DFT results

Within SevenNet-0 (machine-learned potential), LiNbO3-type MgTiO$_3$ (R3c) is found to have a min. optical phonon freq. at Γ (imag. as negative) of 217.7 cm-1.

Within PET-OMat-S (machine-learned potential), Lu$_3$NiGa$_2$Mg$_3$ (P$\bar{6}$2m) is found to have a min. optical phonon freq. at Γ (imag. as negative) of 71.04 cm-1.

Co4PdPt3 (P-6m2) was studied in MACE-MPA-0 (machine-learned potential), where its min. optical phonon freq. at Γ (imag. as negative) equals 82.45 cm-1.

Within PBEsol, Cd$_2$GeS$_4$ (I$\bar{4}$2m) is found to have a min. optical phonon freq. at Γ (imag. as negative) of 64.79 cm-1.